rev-vdW-DF2 run on trigonal Sc2Pb2Se5 (P3m1), P3m1 order with 43% unlike pairs finished: E − E(P-3m1 order, 29% unlike pairs) = 27.81 meV per atom
DFT-r2SCAN run on trigonal Ge2Au2Te5 (P3m1) (remark: doubtful: it includes the strain energy of another functional's geometry) finished: E − E(P-3m1 order, 29% unlike pairs) = 6.619 meV per atom